| Compound | Symmetry | System | Method | Remark | Result |
|---|---|---|---|---|---|
| monoclinic zirconium dioxide | P2_1/c, no. 14 | Ti replacing Zr paired with a native O interstitial, charge -1, spin 1/2, about C1 symmetry, nucleus: Ti with 7 O at 1.84 to 2.61 Å, part of the defect, 3.64 Å from the atom with the most spin | DD-PBE0 on HSE06 geometries | transition-metal guests' couplings missed their lab check; this charge is never the stable one | isotropic part of the ⁴⁷Ti hyperfine tensor -0.14 MHz; dipolar hyperfine constant T for ⁴⁷Ti (A∥ = a_iso + 2T) -0.07 MHz |
| a-SiO2 (4.1 OH/nm²) | - | Cl atom (in ClP; bonded to P) of the adsorbed product of the step O-H* + O-PCl2* → (O)2PCl* + HCl (earlier: PCl3 binds at O-H and loses Cl as HCl), coverage 0.69 per nm² | r²SCAN ΔSCF on r²SCAN+rVV10 geometries | its lab check passed, but had no case like this; one small patch, and a learned potential made the glass; the surface is metastable, as it has a lower form; the product may have lower forms | Cl 2p3/2 core-level binding energy (CLBE, from the surface's pre-adsorption vacuum level, aligned to one measured peak) 205.38 eV |